Simulation summary

* Si dangling bond (backed by two Si and one Ge) with added F near the interface of HfO2/SiO2 on Si0.75Ge0.25(001) strained to Si, 0.5 Å below interface 1 on the Si0.75Ge0.25 side, top SiO2/Si0.75Ge0.25(001) interface: DFT-r2SCAN (remark: one site in one model; shallow levels aren't counted; a lower structure may be missing) stable charge across the gap of Si0.75Ge0.25 0.00 e
* V_Si near the SiO2/Si0.75Ge0.25(001) interface (Si0.75Ge0.25 pseudomorphic to Si), 2.0 Å into the Si0.75Ge0.25 from interface 2, site bonded to 4 Si: HISS (remark: one site in one model; shallow levels aren't counted; the defect moves or rebonds away from this site; includes a wider rearrangement of the stack) stable charge across the gap of Si0.75Ge0.25 0.00 e